When Ag$_{2}$MgGeSe$_{4}$ (I-4, tetragonal) is calculated with GW (G₀W₀@r2SCAN), the calculated least direct gap is 1.89 eV, the calculated band gap with spin-orbit coupling is 1.85 eV and the calculated least direct gap with spin-orbit coupling is 1.85 eV.